Computed values

Crystal	Space group	System	Method	Remark	Result
monoclinic HfO₂	P2₁/c	Sc_Hf center, charge 0, spin 1/2, about C1 symmetry, nucleus: O with 3 Hf at 2.03 to 2.16 Å, 2.77 Å from the atom with the most spin	r²SCAN on HSE06 geometries	a lower, rearranged state exists	quadrupole coupling eQVzz/h of ¹⁷O -1.31 MHz; net spin on the atom (in its Voronoi cell) 0.068 electrons
theta-Al₂O₃	-	V_Al center, charge 0, spin 3/2, on the Al site with 4 O at a mean 1.77 Å, about C2 symmetry, nucleus: O with 4 Al at 1.81 to 2.03 Å, 2.63 Å from the atom with the most spin, mean of 4 alike	r²SCAN on HSE06 geometries	the ground state is unsure	quadrupole coupling eQVzz/h of ¹⁷O -0.93 MHz; net spin on the atom (in its Voronoi cell) 0.034 electrons
hafnon (HfSiO₄)	-	Si_Hf center, charge -1, spin 1/2, about C1 symmetry, nucleus: O with 1 Si at 1.59 Å and 1 Hf at 2.08 Å, 2.7 Å from the atom with the most spin	r²SCAN on HSE06 geometries	-	quadrupole coupling eQVzz/h of ¹⁷O -2.53 MHz; net spin on the atom (in its Voronoi cell) 0.049 electrons
InGaZnO₄	P2/m	Mg_Zn-V_Zn pair, Ga and Zn ordered in rows, charge -1, spin 1/2, about C1 symmetry, nucleus: O with 1 Ga at 1.89 Å and 1 Zn at 1.99 Å, with the most spin	r²SCAN on HSE06 geometries	this charge is never the stable one	quadrupole coupling eQVzz/h of ¹⁷O -11.6 MHz; net spin on the atom (in its Voronoi cell) 0.746 electrons
alpha-quartz SiO2	P3221	B on Si's site next to Sn on Si's site, charge 0, spin 1/2, about C1 symmetry, nucleus: O with 2 Si at 1.60 to 1.61 Å, 4.34 Å from the atom with the most spin	r²SCAN on HSE06 geometries	-	quadrupole coupling eQVzz/h of ¹⁷O -5.33 MHz; net spin on the atom (in its Voronoi cell) 0.024 electrons
β-Ga₂O₃	C2/m	Ni_Ga center, charge 0, spin 1/2, on the Ga site with 6 O at a mean 2.00 Å, about C1 symmetry, nucleus: O with 3 Ga at 1.88 to 2.13 Å and 1 Ni at 1.89 Å, 1.89 Å from the atom with the most spin	r²SCAN on HSE06 geometries	the sign means little, as η is near 1	quadrupole coupling eQVzz/h of ¹⁷O -3.43 MHz
monoclinic ZrO₂	P2₁/c	Cu_Zr center, charge +1, spin 1, about C1 symmetry, nucleus: O with 2 Zr at 2.07 to 2.10 Å and 1 O at 2.30 Å, 2.72 Å from the atom with the most spin	r²SCAN on HSE06 geometries	a lower, rearranged state exists	quadrupole coupling eQVzz/h of ¹⁷O -11.2 MHz; net spin on the atom (in its Voronoi cell) 0.702 electrons